With r2SCAN+rVV10, we obtain for the reaction ZnEt2 → ZnEt* + Et* (dissociative adsorption) on bare Nb(110) (1.23 nm² cell) a Zn-C distance at the transition state (a bond that the reaction breaks) of 2.35 Å and a lower bound on the transition state's imaginary frequency of 151 cm-1.